Simulation summary

a-SiO2 (4.1 OH/nm²), reaction O-H* + Hf(NMe2)4 → O-Hf(NMe2)3* + HNMe2 (Hf(NMe2)4 = tetrakis(dimethylamido)hafnium) at a full inhibitor layer of CF3COOH (bound by CF3COOH + OH* → C2O2F3* + H2O; 3.4 per nm²), lateral cell area 1.45 nm², under 10 Pa of gas by transition-state theory on r²SCAN+rVV10 (remark: not checked against measurements; from a constrained structure, not a true saddle; one patch of a glass that a learned potential made; the slab has a lower form; with estimated vibrations) => log10 of the prefactor of the reaction from the adsorbed state in s⁻¹ (250 °C) 13.1, log10 of the rate constant of the reaction from the adsorbed state in s⁻¹ (250 °C) 7.6
bare (0001) face of ruthenium, reaction Hf(NMe2)4 → Hf(NMe2)3* + NMe2* (Hf(NMe2)4 = tetrakis(dimethylamido)hafnium) at a full inhibitor layer of acetic acid (bound by AcOH → C2H3O2* + ½ H2; 7.6 per nm²), less one molecule per cell,, lateral cell area 1.57 nm², under 10 Pa of gas by transition-state theory on r²SCAN+rVV10 (remark: not checked against measurements; a surface atom is drawn up, over an unknown barrier; from a constrained structure, not a true saddle; with estimated vibrations) => log10 of the prefactor of the reaction from the adsorbed state in s⁻¹ (250 °C) 8.6, log10 of the rate constant of the reaction from the adsorbed state in s⁻¹ (250 °C) -36.5
bare (110) face of tungsten, reaction HfCp2Me2 → Hf(C5H5)2Me* + Me* (HfCp2Me2 = bis(cyclopentadienyl)dimethylhafnium) at a full inhibitor layer of acetylacetone (enol) (bound by Hacac → C5H7O2* + ½ H2; 2.7 per nm²), lateral cell area 1.48 nm², under 10 Pa of gas by transition-state theory on r²SCAN+rVV10 (remark: not checked against measurements; from a constrained structure, not a true saddle; the inhibitors move aside, over an unknown barrier; with estimated vibrations) => log10 of the prefactor of the reaction from the adsorbed state in s⁻¹ (250 °C) 10.0, log10 of the rate constant of the reaction from the adsorbed state in s⁻¹ (250 °C) -14.0
amorphous Si3N4 with 4.3 NH2 and 4.3 NH per nm², reaction N-H* + HfCl4 → N-HfCl3* + HCl at a full inhibitor layer of benzotriazole (bound by benzotriazole + NH2* → C6H4N3* + NH3; 3.4 per nm²), 1.16 nm² cell, gas at 10 Pa by transition-state theory on r²SCAN+rVV10 (remark: not checked against measurements; from a constrained structure, not a true saddle; its edge-sharing tetrahedra may be unusually reactive; one patch of a glass that a learned potential made; the slab has a lower form; with estimated vibrations) => log10 of the prefactor of the reaction from the adsorbed state in s⁻¹ (250 °C) 10.8, log10 of the rate constant of the reaction from the adsorbed state in s⁻¹ (250 °C) -7.0